Simulation summary

As4Ga5P (Cm) by r2SCAN+D4 → calculated band-gap energy 1.21 eV; vs lab value: GaP0.2As0.8 (alloy, F-43m): band gap 1.67 eV (polycrystal, 1e+17 carriers per cm³, 300 K, direct, electroreflectance)
GePb2Se3 (P-3m1), P-3m1 configuration, 33% heteroatomic pairs by revPBE → calculated band-gap energy 0.00 eV
FeAsS (P21/c) by LDA (remark: doubtful) → calculated band-gap energy 0.80 eV; vs lab value: band gap 0.78 eV
Al5As2P3 (I-4m2), -2.25% (110) biaxial strain, out-of-plane dimension fixed by PBEsol → calculated band-gap energy 1.15 eV
InGaAsSb (Pmm2), at 6 GPa by PW91+SOC → calculated band-gap energy 0.00 eV
CuGaInO4 (R3m), [11-20] axis strained uniaxially by -1.5% by PBEsol → calculated band-gap energy 0.00 eV
RbLiTa2O6 (Pmm2), +2% uniaxial strain along [100] by HSE06@PBE → calculated band-gap energy 3.92 eV
C5Hf3Nb2 (R-3m) by optB88-vdW → calculated band-gap energy 0.00 eV